First-principles data

HSE06 hybrid DFT gives the complex formed by lutetium at the hafnium position and a copper interstitial defect in monoclinic hafnium(IV) oxide (P2<sub>1</sub>/c) (charge -1, spin 1/2, about C1 symmetry, nucleus: Cu with 4 O at 1.96 to 2.34 Å, 3 Hf at 2.59 to 2.74 Å and 1 Lu at 2.64 Å, part of the defect and with the most spin) (remark: transition-metal guests' couplings missed their lab check; this charge is never the stable one) a principal value of A(⁶³Cu) closest to zero of 1866 MHz, a ⁶³Cu principal hyperfine coupling constant (intermediate in magnitude) of 1918 MHz, a ⁶³Cu hyperfine A-tensor eigenvalue with the largest absolute value of 2022 MHz and a core spin-polarization contribution to A<sub>iso</sub>(⁶³Cu) of 6.83 MHz.

HSE06 hybrid DFT gives C on O's site next to interstitial Cu in α-Al2O3 (R-3c) (charge 0, spin 1/2, about C1 symmetry, nucleus: Cu with 1 C at 1.91 Å, 5 O at 2.04 to 2.10 Å and 2 Al at 2.21 to 2.23 Å, part of the defect and with the most spin) (remark: transition-metal guests' couplings missed their lab check; much of the isotropic part may be the PAW potential's error; the orbital term is left out, and may be large) a principal value of A(⁶³Cu) closest to zero of 241 MHz, a ⁶³Cu principal hyperfine coupling constant (intermediate in magnitude) of 350 MHz, a ⁶³Cu hyperfine A-tensor eigenvalue with the largest absolute value of 854 MHz and a core spin-polarization contribution to A<sub>iso</sub>(⁶³Cu) of -90.8 MHz.

HSE06 hybrid DFT predicts that the complex formed by copper at the zinc position and lithium at the zinc position in zinc monoxide (charge 0, spin 1, about Cs symmetry, nucleus: Cu with 4 O at 1.85 to 1.92 Å, part of the defect and with the most spin) (remark: transition-metal guests' couplings missed their lab check; much of the isotropic part may be the PAW potential's error; the orbital term is left out, and may be large) has a principal value of A(⁶³Cu) closest to zero of -213 MHz, a ⁶³Cu principal hyperfine coupling constant (intermediate in magnitude) of -254 MHz, a ⁶³Cu hyperfine A-tensor eigenvalue with the largest absolute value of -360 MHz and a core spin-polarization contribution to A<sub>iso</sub>(⁶³Cu) of -149 MHz.